Calculated properties

At the DFT (PBE) level, a substitutional As impurity at the O site (7-fold site) in Cs2O8RbTa [I-42m] (1 out of 16) (remark: doubtful: it includes the strain energy of another functional's geometry) shows a substitutional energy of 2.03 eV.